Calculated properties

Formula & Case & Functional & Remark & Standard Gibbs energy change at 25 °C [kJ/mol] \\
\hline
aqueous conversion of [Ta(HPO4)(H2PO4)(OH)3]⁻ (distorted octahedral, singlet, ligand bound by 3 phosphoryl O, protonated at phosphoryl O ×3) to [Ta(H2PO4)2(OH)4]⁻ (octahedral, singlet, ligand bound by 2 phosphoryl O, protonated at phosphoryl O ×4) & balanced by liquid water; ligand, in any protonation state: phosphate & r²SCAN-D4/SMD//B3LYP-D4 with no outer waters & not checked against measurements & 9.5 \\
aqueous conversion of [Fe(C7H4O3)(H2O)4]⁺ (octahedral, sextet, ligand bound by 1 carboxyl O and 1 phenolic O) to [Fe(C7H5O3)(OH)(H2O)3]⁺ (octahedral, sextet, ligand bound by 2 carboxyl O, protonated at phenolic O) & balanced by liquid water; ligand, in any protonation state: salicylate & ωB97M-V/SMD//B3LYP-D4 with no outer waters & not checked against measurements & 14.4 \\
aqueous conversion of [Cr(C3H3O4)(H2O)4]²⁺ (octahedral, quartet, ligand bound by 2 carboxyl O, protonated at carboxyl O) to [Cr(C3H3O4)(H2O)5]²⁺ (octahedral, quartet, ligand bound by 1 carboxyl O, protonated at carboxyl O) & balanced by liquid water; ligand, in any protonation state: malonate & r²SCAN-D4/SMD//B3LYP-D4 with no outer waters & not checked against measurements & -4.2 \\
aqueous conversion of [Mn(H2PO4)(OH)(H2O)4]⁺ (octahedral, quintet, ligand bound by 1 phosphoryl O, protonated at phosphoryl O ×2) to [Mn(HPO4)(H2O)4]⁺ (octahedral, quintet, ligand bound by 2 phosphoryl O, protonated at phosphoryl O) & balanced by liquid water; ligand, in any protonation state: phosphate & ωB97M-V/SMD//B3LYP-D4 with no outer waters & not checked against measurements & 7.7 \\
the aqueous conversion of [Bi(H3SiO4)2(H2O)3]⁺ (roughly square pyramidal, singlet, ligand bound by 2 O, protonated at O ×6) to [Bi(H3SiO4)2(H2O)2]⁺ (seesaw, singlet, ligand bound by 2 O, protonated at O ×6) & balanced by liquid water; ligand, in any protonation state: silicate & r²SCAN-D4/SMD//B3LYP-D4 with no outer waters & not checked against measurements & 17.1 \\
the aqueous conversion of [Fe(C7H6N2)(H2O)5]³⁺ (octahedral, sextet, ligand bound by 1 ring N, protonated at ring N) to [Fe(C7H6N2)(H2O)6]³⁺ (pentagonal bipyramidal, sextet, ligand bound by 1 ring N, protonated at ring N) & balanced by liquid water; ligand, in any protonation state: benzimidazole & r²SCAN-D4/SMD//B3LYP-D4 with no outer waters & not checked against measurements & 43.4 \\
aqueous conversion of [Ce(H3SiO4)2(H2O)6]²⁺ (dodecahedral, singlet, ligand bound by 2 O, protonated at O ×6) to [Ce(H3SiO4)2(H2O)5]²⁺ (capped octahedral, singlet, ligand bound by 2 O, protonated at O ×6) & balanced by liquid water; ligand, in any protonation state: silicate & PBE0-D3(BJ)/SMD//B3LYP-D4 with no outer waters & not checked against measurements & 15.7 \\
aqueous conversion of [Ce(NO3)(H2O)7]²⁺ (capped square antiprismatic, doublet, ligand bound by 2 O) to [Ce(NO3)(H2O)6]²⁺ (dodecahedral, doublet, ligand bound by 2 O) & balanced by liquid water; ligand, in any protonation state: nitrate & LC-ωPBE-D3(BJ)/SMD//B3LYP-D4 with no outer waters & not checked against measurements & -3.4 \\